When the band of the rock of CH3 bonded to Si (the 3rd highest in wavenumber of 3 such; one mode per cell) at the reacting site after the step Hf-O-H* + SiMe3(NMe2) → Hf-O-SiMe3* + HNMe2 (earlier: HfCl4 binds at O-H and loses Cl as HCl, then H2O replaces the grafted group's Cl with OH, releasing HCl (three times)) on alpha-cristobalite SiO₂ (101) surface carrying 4.9 × 10¹⁴ single silanols/cm² (simulation cell of 1.6 nm²) is calculated with r²SCAN+rVV10 (remark: not checked against measurements; the product may have lower forms), the per-cell infrared absorption intensity for light polarized normal to the surface is 0.1 km/mol.